DFT results

At the r2SCAN+rVV10 level, C2H2 on α-cristobalite SiO2(101) with 2.4 trimethylsiloxy and 2.4 OH groups per nm² (coverage 0.61 per nm², intact) (remark: one of several forms of this termination; at best metastable, as a reacted form is lower in r2SCAN+rVV10) shows a surface deformation energy of 0.09 eV, an energy cost of distorting the adsorbate from its free geometry to its adsorbed geometry of 0.00 eV, an adsorbate-surface interaction energy E_int at the adsorbed geometry of -0.44 eV, a nonlocal dispersion component of E_ads of -0.18 eV, a zero-point energy change upon adsorption (ΔZPE) of 0.04 eV and a highest adsorbate harmonic frequency of 3480 cm⁻¹.